Computed values

PET-OMat-S (machine-learned potential) run on Ac2ZnGe [Fm-3m] finished: enthalpy of formation = -0.42 eV/atom